We ran r²SCAN+rVV10 on a surface Al atom (bonded to 9 Al, and to C of the adsorbate; level with the adsorbate-free surface's top heavy atom) beside the adsorbed product of the step CCTBA → CO* + C11H10Co2O5* (CCTBA dissociates at its Co-C bond) on clean Al(111) surface (adsorption density 0.91 nm⁻²) (remark: the product may have lower forms) and found that its minimum Al–Al bond length is 2.81 angstrom, its longest Al–Al bond length is 2.89 angstrom and its d(Al–C_ads) is 2.01 angstrom.
We ran r2SCAN on C diffusion along the Σ7 (21-30)[0001] symmetric tilt grain boundary in hcp Ru (remark: this method missed its lab check) and found that its Em of interstitial C along [0001] is 0.72 eV and its Em of interstitial C along [4-510] is 1.79 eV.